First-principles data

| compound | space group | case | method | remark | result |
|---|---|---|---|---|---|
| gaseous TaCl2I | - | name: dichloroiodotantalum | CCSD(T)//ωB97X-D3(BJ) | not checked against measurements; a ground state's spin is unsure | VIE 7.41 eV; adiabatic ionization energy 7.29 eV; EA_adiab 1.60 eV |
| gas-phase reaction CH3CH2OH + cyclo[NHSiH2NHSiH2] → CH3CH2OSiH2NHSiH2NH2 | - | second reactant: a molecular model of a silazane ring of two Si; surface modeled: silicon nitride | PBE0-D3(BJ)//ωB97X-D3(BJ) | not checked against measurements; a structure keeps a stray imaginary mode | ΔH_rxn at 298 K -135.9 kJ mol⁻¹ |
| C at the Σ3(110) twist GB in bcc Mo | - | interstitial, 1.19 solute atoms per nm² | DFT (r2SCAN) | - | shortest C–Mo interatomic distance 2.04 angstrom; Bader charge on the carbon solute -1.56 e; normal expansion relative to the clean grain boundary 0.06 angstrom |
| amorphous indium gallium zinc oxide with an atomic ratio of In:Ga:Zn = 3:2:1 | - | O atom (bonded to 2 In, 1 Ga and 1 Zn; 3.86 Å from the defect) at interstitial H (charge -1; as H on metal; nearest metals In at 1.7 Å, In at 2.0 Å, Ga at 2.6 Å, Ga at 2.7 Å and Ga at 3.5 Å) | DFT (r2SCAN) | not checked against measurements; a learned potential made the glass; usually not the lowest form at this charge; without the cell's charged background, about 0.2 eV higher per unit of positive charge; with the core hole its sign may differ | initial-state contribution to the O 1s binding energy shift from the average over O atoms in the defect-free film 0.20 eV; O 1s binding energy shift in the initial-state approximation, relative to the same atom without the defect -0.09 eV |
| amorphous indium gallium zinc oxide with an atomic ratio of In:Ga:Zn = 2:1:1 | - | O atom (neighbours In at 2.03 Å (which has 6 O), In at 2.06 Å (5 O), In at 2.16 Å (6 O)), defect-free, quenched sample 4, 1 eV broadening, energy scale calibrated to ZnO's measured peak | r2SCAN with a full core hole | such values missed their lab check; a learned potential made the glass | O K-edge onset energy (σ = 0.25 Mb) 531.23 eV; O K-edge absorption centroid position in the 528–548 eV window 538.17 eV; location of the 1st of 3 maxima in the O K-edge absorption cross-section 532.8 eV; O K-edge XAS peak position (peak 2 of 3) 535.4 eV; O K-edge XAS peak energy E_peak (3rd of 3) 538.4 eV |
| B2 osmium monosilicide | - | - | hybrid DFT (HSE06) | not checked against measurements | ρ₀λ figure of merit in the constant-mean-free-path approximation 15.5 ×10⁻¹⁶ Ω m² |
| H_O (one H on an O site) in amorphous In-Ga-Zn oxide with In:Ga:Zn = 3:1:1 | - | charge +1, with H bonded to In at 1.82 Å, In at 1.93 Å, and 2.64 Å from the nearest O | DFT (r2SCAN) | a learned potential made the glass; this method's wavenumbers just missed their lab check | wavenumber of the stiffest harmonic H mode 1630 cm⁻¹; Bader charge on H -0.44 e |
| gaseous HfCp2Cl⁺ | - | singlet, cation of: chlorobis(cyclopentadienyl)hafnium | ωB97X-D3(BJ) | - | E_ZPE 4.689 eV |
| amorphous InGaZnO4 of low density (5.24 g/cm³) | - | O atom (bonded to 1 In, 1 Ga and 1 Zn; 2.91 Å from the defect) at interstitial H (charge -1; as H on metal; nearest metals Ga at 1.6 Å, Zn at 1.7 Å, In at 3.3 Å, Ga at 3.4 Å and In at 3.4 Å) | DFT (r2SCAN) | not checked against measurements; a learned potential made the glass; usually not the lowest form at this charge; without the cell's charged background, about 0.2 eV higher per unit of positive charge; with the core hole its sign may differ | initial-state contribution to the O 1s binding energy shift from the average over O atoms in the defect-free film 0.02 eV; O 1s binding energy shift in the initial-state approximation, relative to the same atom without the defect 0.09 eV |
| H loss from SiHF3* to give SiF3* and H* on the Si-terminated (10-11) facet of hexagonal-phase MoSi2 | - | - | rev-vdW-DF2 | not checked against measurements | energy change of the surface reaction, each species adsorbed on its own -0.73 eV |
| pair of neutral Sn and Cs atoms in vacuum | - | lowest electronic state found, relative to the separate atoms | scalar-relativistic MP2 | not checked against measurements | interaction potential at an internuclear distance of 0.45 Å 4991.8 eV; interaction potential at an internuclear distance of 0.5 Å 3688.2 eV; interaction potential at an internuclear distance of 0.6 Å 2066.6 eV; interaction potential at an internuclear distance of 0.7 Å 1228.1 eV; interaction potential at an internuclear distance of 0.8 Å 784.0 eV; interaction potential at an internuclear distance of 0.9 Å 500.4 eV |
| CoH(PF2)(PF3)2* dissociation into CoH(PF3)2* and PF2* on the Al/Co-terminated CoAl(110) surface | - | - | harmonic transition-state theory on optB88-vdW//rev-vdW-DF2 | the same calculation in rev-vdW-DF2 missed its lab check on barriers; the program warned about an electronic state | log10 of the forward rate constant in s⁻¹ at 200 °C 5.8; log10 of the forward rate constant in s⁻¹ at 300 °C 7.0; log10 of the forward rate constant in s⁻¹ at 400 °C 7.9; log10 of the reverse rate constant in s⁻¹ at 300 °C, per site at unit coverages 7.3 |
| Ru(0001)-(1×1)-H with H in all fcc hollows | - | N atom (bonded to C and N, and to Ru of the surface) of intact adsorbed 1,2,4-triazole, coverage 0.99 per nm² | PBEsol ΔSCF on r2SCAN+rVV10 geometries | not checked against measurements | core-level N 1s binding-energy shift (relative to N bonded to C and N in gaseous triazole, after adding the adsorbate-free surface's work function) -0.87 eV |
| cobalt | Fm-3m | unsupported 0.2-nm-thick nanosheet with (111) faces, made, 1 atomic layer, 300 K, current along [10-1] | DFT (PBEsol) | not checked against measurements | ballistic-limit G/W (chemical potential shift Δμ = -0.2 eV) 7.59 G₀/nm; ballistic-limit G/W (chemical potential shift Δμ = -0.1 eV) 7.89 G₀/nm; ballistic-limit G/W (chemical potential shift Δμ = +0.1 eV) 8.24 G₀/nm; ballistic-limit G/W (chemical potential shift Δμ = +0.2 eV) 8.35 G₀/nm |
| monoclinic hafnium oxide | P2_1/c | C(O) center, charge -1, spin 1/2, on the O site with 4 Hf at a mean 2.20 Å, about C1 symmetry, nucleus: Hf with 6 O at 2.08 to 2.24 Å and 1 C at 2.20 Å, 2.2 Å from the atom with the most spin | PBEsol on HSE06 geometries | this charge is never the stable one | local spin population from Voronoi analysis 0.002 electrons |
| MgO | Fm-3m | B on Mg's site, charge +1, B relaxed off the site | DFT (r2SCAN) | - | minimum principal value of the onsite force-constant tensor Φii of the boron atom 16.6 eV/Å²; intermediate principal on-site spring constant k_mid of boron 41.2 eV/Å²; on-site force constant of B along the stiffest direction 41.2 eV/Å² |
| wurtzite gallium nitride | P6_3mc | H(i) center, net spin 1 μB at charge 0 and 0 μB at charge -1 | hybrid DFT (HSE06) | one charge is never the lowest (negative U) | acceptor ionization energy (-1/0) 2.01 eV; (-1/0) charge transition level below the CBM 1.20 eV |
| boron nitride | F-43m | Cl(N) center | G₀W₀@r2SCAN + r2SCAN relaxation energies | an unsure finite-size correction; the host's gap may be too narrow; not converged with the cell's size; not checked against measurements | (+1/+2) charge transition level above the VBM 4.98 eV |
| one additional O atom incorporated in an amorphous Ta2N matrix | - | mean over cells, most stable site half filled in equilibrium with ideal triplet O2 gas | DFT (r2SCAN) | not checked against measurements; the glass itself settled at a site, which makes this unsure; a most stable site has a host atom moved to another place, and a lower one may have been missed; a learned potential made the glass | common logarithm of the gas pressure p (bar) at 25 °C -133.5; common logarithm of the gas pressure p (bar) at 100 °C -104.8; common logarithm of the gas pressure p (bar) at 400 °C -54.0 |
| clean Si(001)-(2×1) with a top layer of Ge | - | reaction Si2H6(g) → SiH3* + SiH3* (dissociative adsorption; the two halves go to neighbouring atoms of two dimers in one row) at whichever two nearby dimer atoms give the lowest path (bare Ge and bare Ge), 2.36 nm² cell | r2SCAN+rVV10 | this method missed its lab check on barriers; a lower path may exist | surface reaction barrier from the adsorbed reactant, E_act 0.88 eV; apparent barrier referenced to separated reactants 0.32 eV; reverse reaction barrier 2.09 eV; max(Ej − Ei) over all states i and later states j of the reaction path 0.88 eV |
| the aqueous reaction HF + SiHF(OH)2 → SiF2(OH)2 + H2 | - | undissociated molecules at 1 mol/L in pure water, no explicit solvent | ωB97M-V/C-PCM//B3LYP-D4 | checked against only a few measurements | reaction free energy at 25 °C -120.5 kJ mol⁻¹ |
| wurtzite-phase Al0.67Sc0.33N (0001) layer between two grounded C-terminated TaC (111) contacts | - | 8 cation planes thick, ordered alloy with zigzag chains of the rarer cation, rock-salt TaC strained to fit the film, abrupt single-domain model | self-consistent HSE06 on r2SCAN+rVV10 geometries | the same calculation in HSE06 missed its lab check; a hybrid is unreliable in the metal | electron Schottky barrier height with polarization pointing away from the interface 2.37 eV; electron Schottky barrier height with polarization pointing toward the interface 2.78 eV; φBp at the interface where P points from the electrode into the film 1.92 eV; φBp at the interface where P points from the film into the electrode 1.51 eV |
| the gas-phase reaction SiMe2(NMe2)2 → SiHMe2(NMe2) + MeN=CH2 | - | - | transition-state theory on CCSD(T)//PBE0-D3(BJ) | not checked against measurements | log10 k∞ (s⁻¹) at 200 °C -23.8; log10 k∞ (s⁻¹) at 300 °C -17.3; log10 k∞ (s⁻¹) at 400 °C -12.8 |
| amorphous indium gallium zinc oxide with an atomic ratio of In:Ga:Zn = 1:4:1 | - | In atom (neighbours O at 2.05, 2.08, 2.11, 2.19 and 2.27 Å; nearest metal Ga at 2.92 Å; 3.87 Å from the defect) at an O vacancy (charge +1; the missing O was bonded to 3 Ga; nearest metals Ga at 1.8 Å, Ga at 2.0 Å, Ga at 2.2 Å, Ga at 3.1 Å and Zn at 3.1 Å) | LAK on r2SCAN geometries | a learned potential made the glass; it may ionize in a larger cell; this form is never the stable one in HSE06 | spin-up minus spin-down s-electron count in the atomic PAW sphere 0.006 electrons; spin-up minus spin-down p occupancy of the atom's PAW sphere 0.001 electrons; nd↑ − nd↓ in the atom's PAW sphere 0.000 electrons |